First-principles data

Calculations on a (130)-oriented surface of Sn₂SbAs₃ (space group #44) with r²SCAN+rVV10 yield a surface energy of 0.54 J/m2.
Calculations on a (001)-oriented surface of Al₉Co₂Sr (space group #36) (ISPIN = 1) with r2SCAN yield a surface energy of 0.89 J/m2.
Calculations on a (211)-oriented surface of spinel Rh₂MgO₄ with r²SCAN+rVV10 yield a surface energy of 2.24 J/m2.
Calculations on a (100)-oriented surface of TeSeO₄ (space group #86) with r²SCAN+rVV10 yield a surface energy of 0.58 J/m2.
Calculations on a (131)-oriented surface of AlLa₃Po₆ (space group #36) with r2SCAN yield a surface energy of 0.40 J/m2.
With r2SCAN, we obtain for a (010)-oriented surface of NiScHo (space group #62) (ISPIN = 1) a surface energy of 1.31 J/m2.
Calculations on a (100)-oriented surface of Al₅Sc₃O₁₂ (space group #230) with r2SCAN yield a surface energy of 1.82 J/m2.
Calculations on a (111)-oriented surface of Cd₅P₂I₄ (space group #8) with r²SCAN+rVV10 yield a surface energy of 0.32 J/m2.
Calculations on the (100) surface of Ir2Sb5As (space group C2/m) with r2SCAN yield a surface energy of 1.14 J/m2.
With r2SCAN, we obtain for a (001)-oriented surface of BeNaP (space group #129) a surface energy of 0.27 J/m2.
With r²SCAN+rVV10, we obtain for a (201)-oriented surface of Ca₂O₂F₂ (space group #12) a surface energy of 0.77 J/m2.
Calculations on a (111)-oriented surface of FeMn₂V (space group #225) with r2SCAN yield a surface energy of 2.28 J/m2.
Calculations on the (101) surface of Be2PCl (space group I-42d) with r2SCAN yield a surface energy of 0.43 J/m2.
With r2SCAN, we obtain for a (112̄0)-oriented surface of AlBeAsTe (space group #186) a surface energy of 0.64 J/m2.
With r2SCAN, we obtain for a (0001)-oriented surface of V₃ON (space group #148) a surface energy of 1.57 J/m2.
Calculations on a (022̄1)-oriented surface of Be₁₅Pd₂Li (space group #156) with r2SCAN yield a surface energy of 2.11 J/m2.